| Crystal | Symmetry | System | Theory | Remark | Result |
|---|---|---|---|---|---|
| Sr(VO)2(PO4)2 | Fdd2 | - | HSE06 | - | formation energy -2.67 eV per atom |
| WZr5Ba24O36 | P-3, No. 147 | - | r²SCAN | the magnetic order is undecided | largest atomic moment 0.77 μB; magnetisation 0.02 T; lead of parallel spins over the best other order 0.0 meV per magnetic atom |
| ordered Ba0.75Ca0.25O(011) slab | Amm2, No. 38 | - | r²SCAN | may be polar | surface energy 0.47 J/m² |
| GaNbO4 | C2/m | Cr on Ga's site | r²SCAN, against HSE06's band edges | - | defect's donor level, below the conduction-band bottom 3.04 eV; defect's deepest level, from the nearer band edge 2.08 eV |
| Al7Zn5 | P-3m1, No. 164 | - | r²SCAN | - | density 4.66 g/cm³; energy above competing phases 17 meV/atom; cohesive energy 2.69 eV/atom; states at Fermi level 0.31 per eV per atom |
| Magnéli phase V6O11(001) slab | - | - | r²SCAN | - | work function 4.76 eV |
| In2CuAsTe2 | I-4m2, No. 119 | - | r²SCAN+rVV10 | no self-trapped carrier was found | hole self-trapping energy 0.00 eV |
| BeBaSiO4 | Cm, No. 8 | - | r²SCAN+U, at the ground state's structure | - | estimated depth of Ce³⁺'s 5d level below the conduction band 1.39 eV |